crystal  symmetry  theory  density [g/cm3]  decomposition energy (negative if stable) [meV per atom]  cohesive energy [eV per atom]  measured
Li2BaSiSe4  I-42m, tetragonal  r2SCAN+rVV10  4.14  -17  4.06  density 4.16 g/cm³ (tetragonal, calculated from X-ray cell)
Ba3Fe2O6  Imm2, orthorhombic  r²SCAN  6.01  45  5.34  -